Simulation summary

PET-MAD-S 1.6 (machine-learned potential) predicts that the (11-20) surface of SrPtPoO6 (P312) (8.1 Å film) has a surface formation energy of 1.28 J/m2.